Simulation summary

Phosphorus replacing oxygen (P_{O}) in CuO (P42/mmc, #131) (12.5% P) was studied in HISS, where its density of states within about 0.4 eV of the Fermi level equals 0.346 states/eV per atom. A neutral gallium monovacancy (V_{Ga}) (12-fold site) in ErCoGa5 (P4/mmm, #123) (28-atom cell) was studied in DFT-PBEsol (remark: doubtful), where its density of states within about 0.4 eV of the Fermi level equals 1.093 states/eV per atom and its net spin moment of the cell equals 10.22 μB. Boron replacing carbon (B_{C}) (site 1 of 2) in Ti4C3As (P63/mmc, #194) (16.7% B) was studied in DFT (LDA), where its density of states within about 0.4 eV of the Fermi level equals 0.372 states/eV per atom. Within DFT-r2SCAN, sodium replacing lithium (Na_{Li}) in LiO8 (P-1, #2) (1 in 4) is found to have a density of states within about 0.4 eV of the Fermi level of 0.297 states/eV per atom. Within r2SCAN-L, a neutral O vacancy in SrRhCoO6 (P312) (27-atom cell) is found to have a density of states within about 0.4 eV of the Fermi level of 0.520 states/eV per atom, a spin polarisation near the Fermi level of -31.42 %, a net spin moment of the cell of 5.977 μB and a largest spin moment on one atom of 0.973 μB. Au8Ag3Al2 (Cmmm, #65) was studied in DFT-r2SCAN, where its density of states within about 0.4 eV of the Fermi level equals 0.281 states/eV per atom. Within DFT-r2SCAN, Hf2Zr2S3O3 (Cm, #8) is found to have a density of states within about 0.4 eV of the Fermi level of 0.362 states/eV per atom. Within DFT-r2SCAN, a neutral C interstitial in VW3N4 (Pmm2) (32-atom cell) is found to have a density of states within about 0.4 eV of the Fermi level of 0.422 states/eV per atom. Tantalum replacing tungsten (Ta_{W}) (next to 6 Ti and 8 W) in Ti2W5 (R-3m, #166) (5% Ta) was studied in DFT-r2SCAN, where its density of states within about 0.4 eV of the Fermi level equals 0.840 states/eV per atom. Calcium replacing tin (Ca_{Sn}) in Cu3Au-type Pt3Sn (1 in 8) was studied in rev-vdW-DF2, where its density of states within about 0.4 eV of the Fermi level equals 0.431 states/eV per atom. Within DFT-PBEsol, indium replacing gallium (In_{Ga}) in L12 Fe3Ga (Pm-3m, #221) (1 in 8) is found to have a density of states within about 0.4 eV of the Fermi level of 0.672 states/eV per atom, a spin polarisation near the Fermi level of -19.33 %, a net spin moment of the cell of 55.1 μB and a largest spin moment on one atom of 2.366 μB. Within DFT-r2SCAN, Nb2IrSi2 (C2/m, #12) is found to have a density of states within about 0.4 eV of the Fermi level of 0.439 states/eV per atom.